DFT results

Formula & Case & Theory & Remark & Isotropic ¹¹⁵In hyperfine coupling [MHz] & Principal ¹¹⁵In hyperfine value (smallest in size) [MHz] & Principal ¹¹⁵In hyperfine value (middle in size) [MHz] & Principal ¹¹⁵In hyperfine value (largest in size) [MHz] \\
\hline
amorphous 4:2:3 indium-gallium-zinc oxide & In atom (neighbours O at 2.00, 2.11, 2.23 and 2.38 Å; H at 2.08 Å; nearest metal Zn at 2.88 Å; 2.03 Å from the defect) at an O vacancy holding one H (charge 0; as H on metal; the missing O was bonded to 3 In; nearest metals In at 2.0 Å, In at 2.0 Å, In at 2.3 Å, Zn at 2.8 Å and Zn at 3.0 Å) & HSE06 on r2SCAN geometries & not checked against measurements; a learned potential made the glass; it may ionize in a larger cell; this method's Ga and In couplings were 30 to 70% too small in two measured radicals; the isotropic part lacks core polarization; this form is never the stable one in HSE06 & 359 & 316 & 327 & 435 \\
amorphous 3:1:1 indium-gallium-zinc oxide & In atom (neighbours O at 2.10, 2.10, 2.12, 2.22 and 2.26 Å; nearest metal Zn at 3.04 Å; 5.07 Å from the defect) at an O vacancy with one H 2.9 Å away (charge 0; as H on metal; the missing O was bonded to 2 In, 1 Ga and 1 Zn; the metals nearest to the vacant site are Ga at 1.6 Å, In at 2.2 Å, In at 2.3 Å, Zn at 2.4 Å and Ga at 3.2 Å) & HSE06 on r2SCAN geometries & not checked against measurements; a learned potential made the glass; the structure isn't a minimum in HSE06; it may ionize in a larger cell; this method's Ga and In couplings were 30 to 70% too small in two measured radicals; the isotropic part lacks core polarization; this form is never the stable one in HSE06 & 44.2 & 43.6 & 43.7 & 45.3 \\
InGaZnO4 (amorphous) & In atom (neighbours O at 2.08, 2.12, 2.15 and 2.16 Å; nearest metal Zn at 3.12 Å; 2.91 Å from the defect) with the most spin in its sphere at an O vacancy holding one H (charge 0; as H on metal; the missing O was bonded to 3 In; nearest metals In at 2.0 Å, In at 2.2 Å, In at 2.3 Å, Zn at 3.1 Å and In at 3.1 Å) & HSE06 on r2SCAN geometries & not checked against measurements; a learned potential made the glass; the structure isn't a minimum in HSE06; it may ionize in a larger cell; this method's Ga and In couplings were 30 to 70% too small in two measured radicals; the isotropic part lacks core polarization; this form is never the stable one in HSE06 & 2536 & 2463 & 2467 & 2678 \\
amorphous In-Ga-O with In:Ga = 1:2 & In atom (neighbours O at 2.07, 2.15, 2.23 and 2.27 Å; nearest metal Ga at 3.15 Å; 5.0 Å from the defect) at an O vacancy holding one H (charge 0; as H on metal; the missing O was bonded to 3 Ga; nearest metals Ga at 1.6 Å, Ga at 2.2 Å, Ga at 2.6 Å, Ga at 2.8 Å and Ga at 3.1 Å) & LAK on r2SCAN geometries & not checked against measurements; a learned potential made the glass; the isotropic part lacks core polarization; this form is never the stable one in HSE06 & 1715 & 1660 & 1664 & 1822 \\
amorphous In-Zn-O with In:Zn = 5:1 & In atom (neighbours O at 2.10, 2.15, 2.16 and 2.23 Å; H at 1.86 Å; nearest metal Zn at 3.10 Å; 1.86 Å from the defect) at an O vacancy holding one H (charge 0; as H on metal; the missing O was bonded to 3 In; nearest metals In at 2.1 Å, In at 2.1 Å, In at 2.2 Å, In at 3.1 Å and Zn at 3.5 Å) & HSE06 on r2SCAN geometries & not checked against measurements; a learned potential made the glass; the structure isn't a minimum in HSE06; it may ionize in a larger cell; this method's Ga and In couplings were 30 to 70% too small in two measured radicals; the isotropic part lacks core polarization; this form is never the stable one in HSE06 & 236 & 224 & 225 & 258 \\
amorphous 2:3:1 indium-gallium-zinc oxide & In atom (neighbours O at 2.13, 2.13, 2.15, 2.15, 2.24 and 2.44 Å; nearest metal Zn at 3.02 Å; 4.35 Å from the defect) at an O vacancy holding one H (charge 0; as H on metal; the missing O was bonded to 1 In, 1 Ga and 1 Zn; nearest metals Ga at 1.9 Å, Zn at 2.0 Å, In at 2.1 Å, In at 3.2 Å and In at 3.2 Å) & r2SCAN & not checked against measurements; a learned potential made the glass; it may ionize in a larger cell; this method's Ga and In couplings were 30 to 70% too small in two measured radicals; the isotropic part lacks core polarization; this form is never the stable one in HSE06 & 231 & 229 & 230 & 232 \\
amorphous 1:3:6 indium-gallium-zinc oxide & In atom (neighbours O at 2.02, 2.13, 2.14, 2.23 and 2.29 Å; nearest metal Zn at 3.00 Å; 4.92 Å from the defect) at an O vacancy with one H 2.4 Å away (charge 0; as H on metal; the missing O was bonded to 1 Ga and 2 Zn; the metals nearest to the vacant site are Zn at 1.6 Å, Ga at 1.8 Å, Ga at 2.7 Å, Zn at 2.9 Å and Zn at 3.4 Å) & r2SCAN & not checked against measurements; a learned potential made the glass; this method's Ga and In couplings were 30 to 70% too small in two measured radicals; the isotropic part lacks core polarization; this form is never the stable one in HSE06 & 69.7 & 67.2 & 67.7 & 74.1 \\
amorphous In-Ga-O with In:Ga = 1:1 & In atom (neighbours O at 2.05, 2.06 and 2.08 Å; nearest metal In at 3.19 Å; 1.56 Å from the defect) with the most spin in its sphere at an O vacancy with one H 3.4 Å away (charge 0; as H on metal; the missing O was bonded to 3 In and 1 Ga; the metals nearest to the vacant site are In at 1.6 Å, Ga at 2.2 Å, In at 2.3 Å, In at 3.3 Å and Ga at 3.6 Å) & r2SCAN & not checked against measurements; a learned potential made the glass; this method's Ga and In couplings were 30 to 70% too small in two measured radicals; the isotropic part lacks core polarization; this form is never the stable one in HSE06 & 3321 & 3220 & 3224 & 3519 \\
amorphous 4:1:1 indium-gallium-zinc oxide & In atom (neighbours O at 2.07, 2.08, 2.15 and 2.18 Å; nearest metal In at 3.16 Å; 1.89 Å from the defect) with the most spin in its sphere at an O vacancy with one H 4.0 Å away (charge 0; as H on metal; the missing O was bonded to 3 In and 1 Ga; the metals nearest to the vacant site are In at 1.8 Å, In at 1.9 Å, In at 2.5 Å, In at 3.3 Å and In at 3.4 Å) & r2SCAN & not checked against measurements; a learned potential made the glass; it may ionize in a larger cell; this method's Ga and In couplings were 30 to 70% too small in two measured radicals; the isotropic part lacks core polarization; this form is never the stable one in HSE06 & 1748 & 1692 & 1697 & 1856 \\
amorphous In-Ga-O with In:Ga = 2:1 & In atom (neighbours O at 2.07, 2.11 and 2.14 Å; nearest metal Ga at 3.01 Å; 2.21 Å from the defect) with the most spin in its sphere at an O vacancy holding one H (charge 0; as H on metal; the missing O was bonded to 2 In and 2 Ga; nearest metals Ga at 1.9 Å, Ga at 2.1 Å, In at 2.2 Å, In at 2.6 Å and Ga at 3.4 Å) & HSE06 on r2SCAN geometries & not checked against measurements; a learned potential made the glass; the structure isn't a minimum in HSE06; it may ionize in a larger cell; this method's Ga and In couplings were 30 to 70% too small in two measured radicals; the isotropic part lacks core polarization; this form is never the stable one in HSE06 & 4991 & 4907 & 4911 & 5157 \\
amorphous In-Ga-Zn oxide (In:Ga:Zn = 5:1:6) & In atom (neighbours O at 2.09, 2.15, 2.21, 2.22, 2.24 and 2.63 Å; nearest metal Zn at 3.13 Å; 5.18 Å from the defect) at an O vacancy holding one H (charge 0; as H on metal; the missing O was bonded to 1 In, 1 Ga and 2 Zn; nearest metals Ga at 1.6 Å, In at 2.0 Å, Zn at 2.6 Å, Zn at 2.7 Å and Zn at 2.7 Å) & LAK on r2SCAN geometries & not checked against measurements; a learned potential made the glass; it may ionize in a larger cell; the isotropic part lacks core polarization; this form is never the stable one in HSE06 & 131 & 127 & 128 & 137 \\
amorphous 1:4:1 indium-gallium-zinc oxide & In atom (neighbours O at 2.08, 2.11, 2.12, 2.16 and 2.16 Å; nearest metal Ga at 3.10 Å; 5.75 Å from the defect) at an O vacancy holding one H (charge 0; as H on metal; the missing O was bonded to 1 In, 1 Ga and 1 Zn; nearest metals In at 1.9 Å, Ga at 1.9 Å, Zn at 2.3 Å, Ga at 3.5 Å and Ga at 3.7 Å) & LAK on r2SCAN geometries & not checked against measurements; a learned potential made the glass; it may ionize in a larger cell; the isotropic part lacks core polarization; this form is never the stable one in HSE06 & 284 & 280 & 281 & 290 \\
In2O3 (amorphous) & In atom (neighbours O at 2.11, 2.14, 2.14, 2.19 and 2.35 Å; nearest metal In at 3.09 Å; 2.5 Å from the defect) at an O vacancy holding one H (charge 0; as H on metal; the missing O was bonded to 4 In; nearest metals In at 2.4 Å, In at 2.5 Å, In at 2.5 Å, In at 2.5 Å and In at 2.6 Å) & LAK on r2SCAN geometries & not checked against measurements; a learned potential made the glass; it may ionize in a larger cell; the isotropic part lacks core polarization; this form is never the stable one in HSE06 & 436 & 403 & 406 & 499 \\
amorphous In-Zn oxide (In:Zn = 2:1) & In atom (neighbours O at 2.00, 2.13, 2.15, 2.17 and 2.17 Å; nearest metal Zn at 2.98 Å; 4.38 Å from the defect) at an O vacancy holding one H (charge 0; as H on metal; the missing O was bonded to 3 In; nearest metals In at 2.1 Å, In at 2.2 Å, In at 2.8 Å, In at 2.9 Å and In at 3.5 Å) & HSE06 on r2SCAN geometries & not checked against measurements; a learned potential made the glass; the structure isn't a minimum in HSE06; this method's Ga and In couplings were 30 to 70% too small in two measured radicals; the isotropic part lacks core polarization; this form is never the stable one in HSE06 & -33.8 & -32.5 & -33.7 & -35.0 \\
amorphous 2:1:1 indium-gallium-zinc oxide & In atom (neighbours O at 2.12, 2.15, 2.16, 2.17, 2.32 and 2.43 Å; nearest metal Ga at 3.02 Å; 4.3 Å from the defect) at an O vacancy holding one H (charge 0; as H on metal; the missing O was bonded to 3 In and 1 Zn; nearest metals In at 2.0 Å, In at 2.1 Å, In at 2.4 Å, Zn at 2.5 Å and Zn at 3.5 Å) & HSE06 on r2SCAN geometries & not checked against measurements; a learned potential made the glass; it may ionize in a larger cell; this method's Ga and In couplings were 30 to 70% too small in two measured radicals; the isotropic part lacks core polarization; this form is never the stable one in HSE06 & 130 & 127 & 129 & 134 \\
amorphous In-Zn-O with In:Zn = 1:2 & In atom (neighbours O at 2.07, 2.15, 2.17, 2.17 and 2.24 Å; nearest metal Zn at 2.85 Å; 4.38 Å from the defect) at an O vacancy with one H 2.0 Å away (charge 0; as H on metal; the missing O was bonded to 2 In and 2 Zn; the metals nearest to the vacant site are Zn at 1.9 Å, In at 2.0 Å, In at 2.2 Å, Zn at 3.0 Å and Zn at 3.3 Å) & LAK on r2SCAN geometries & not checked against measurements; a learned potential made the glass; it may ionize in a larger cell; the isotropic part lacks core polarization; this form is never the stable one in HSE06 & 25.8 & 24.7 & 25.1 & 27.7 \\